First-principles data

| formula | symmetry | case | functional | remark | result |
|---|---|---|---|---|---|
| orthorhombic scandium telluride Sc3Te4 | Pbam | sulfur atom occupying a tellurium lattice site (4-fold site), 1 in 16 | LDA | - | density of states within about 0.4 eV of the Fermi level 0.436 states/eV per atom |
| tetragonal zinc indium aluminum telluride ZnInAlTe4 | I-4 | thallium atom occupying an indium lattice site, 1 in 8 | LDA | doubtful: it includes the strain energy of another functional's geometry | substitution energy 0.68 eV |
| monoclinic VSn3S6Se2 | P2/m | lead atom occupying a tin lattice site (site 2 of 3), 1 in 6 | LDA | doubtful: it includes the strain energy of another functional's geometry | substitution energy 0.70 eV |
| trigonal SiBiTe3 | P-31m | - | r²SCAN+D3(BJ) | - | electron effective mass 0.25 electron masses |
| Zr2SnS2Se4 | Cm | - | N12 | - | calculated band gap 0.27 eV |
| monoclinic intermetallic Ti2AgAl3 | C2/m | gold atom occupying a silver lattice site, 1 in 6 | r²SCAN+SOC | - | substitution energy -0.97 eV |
| Pt2S3Se | P2/m | sheet, 1 layer | optB88-vdW | - | electron affinity 4.61 eV |
| Sc7P3 | P63mc | neutral Sc interstitial, 40-atom cell | PBEsol | - | density of states within about 0.4 eV of the Fermi level 0.993 states/eV per atom |
| rhombohedral intermetallic SrAgCu2(11-20) | R3m | 6.4 Å film | LDA | - | work function 3.35 eV |
| intermetallic SrCa4Au2 | - | (001)-oriented film, about 8 Å thick (on the ordered crystal's own axes), with Ba for the outermost Ca | PBEsol | - | mean distance to the nearest neighbour 3.041 Å; height between the outermost atoms 8.073 Å; distance from a replaced site to the nearest atom of the rest of the film 3.188 Å |
| orthorhombic ordered AgTe0.5SSe0.5 | Cmc2_1 | - | PBEsol | - | hole mass (harmonic mean over directions) 1.092 m_e |
| tetragonal intermetallic Mo2CoNi4Cu | P4/mmm | - | PBEsol | - | magnetic moment 0.38 μB per atom |
| orthorhombic PbO (lead(II) oxide) | Pnma | atomically thin sheet, 1 layer | BEEF-vdW | - | hole mass (harmonic mean over directions) 0.595 m_e |
| orthorhombic intermetallic La3Pd | Cmcm | - | r2SCAN | - | density of states within about 0.4 eV of the Fermi level 1.278 states/eV per atom |
| tetragonal intermetallic NbMnPt14 | P4/mmm | neutral platinum-site vacancy (site 5 of 5), 32-atom cell | HSE06 | doubtful | net spin moment of the cell 11.77 μB |
| tetragonal SrCo2GeP | I4mm | zinc atom occupying a germanium lattice site, 1 in 5 | HSE06 | - | density of states within about 0.4 eV of the Fermi level 0.256 states/eV per atom |